DFT results

Formula & Space group & Case & Theory & Result \\
\hline
rhombohedral lutetium bromide & R-3c & - & r²SCAN, averaged at 300 K, over all directions & avg. mh* 1.26 m0 \\
Sc4Pt3AuHg4 & P4mm & spin-orbit: if heavy & Eliashberg theory (on r²SCAN's linear response, with PBEsol's spin-orbit correction) & Tc from the isotropic Eliashberg equations using r2SCAN with any SOC correction applied 0.0 K; r2SCAN superconducting critical temperature from the anisotropic Eliashberg equations with any spin–orbit coupling (SOC) correction applied 0.0 K; electron-phonon mass enhancement parameter λ at the r2SCAN level, after any spin-orbit coupling correction 0.34; r2SCAN logarithmically averaged phonon energy ħω_log, with the spin-orbit coupling correction if any 8.6 meV; r2SCAN electronic specific heat coefficient γ, including any spin-orbit correction 10.42 mJ/(mol K²); electron–phonon coupling constant times mean square phonon energy 56 meV² \\
chalcopyrite-type CuPN2 & - & - & HSE06 & theoretical minimum direct energy gap 3.64 eV \\
triclinic Cu4 O4 Pb1 Sr1 & P-1 & - & r²SCAN+U & shear modulus 14 GPa; Young's modulus 39 GPa \\
tetragonal Ge1 O8 Ti1 Zr2 & I-42m & - & r2SCAN & shear modulus 85 GPa; Young's modulus 228 GPa \\
rhombohedral Cu3 Si2 & R-3m & (01-12) face & r2SCAN & E_vac − EF 4.23 eV \\
YRuSi3 & I4mm & - & linear response in PBEsol & electron-phonon coupling constant 0.53 \\
hexagonal tungsten tetraboride & P63/mmc & (20-21) face & r2SCAN & γ_surf 3.04 J m⁻² \\
NaLaSn2(P2S6)2 & P1 & - & SCAN & theoretical bandgap energy 2.48 eV \\
TmScO3 & R-3 & (01-12) surface & r2SCAN & γ_surf 1.32 J m⁻² \\
hexagonal Ir1 Re7 & P-6m2 & - & r2SCAN & volume per atom 14.6 A^3/atom \\
orthorhombic titanium(III) oxide & Ibca & - & r²SCAN+U & theoretical Kane energy EP of the lowest direct interband transition 0.00 eV; theoretical offset of the absorption edge above Eg 0.37 eV; double refraction for 589 nm light 0.191; optical constant n at 589 nm 2.15 \\